DFT results

According to HSE06, extra H atom at an interstitial site near the amorphous ZrO2/amorphous Al2O3 interface (distance to interface 1 = 2.8 Å, in a-ZrO2, CN(O) = 1 at q = +1, CN(Zr) = 2 at q = -1) (remark: one site in one model; shallow levels aren't counted; its depth differs with its charge) has a thermodynamically stable charge state with EF at the valence band maximum of amorphous ZrO2 of 1 e and a q at EF = E_CBM of amorphous ZrO2 of -1 e.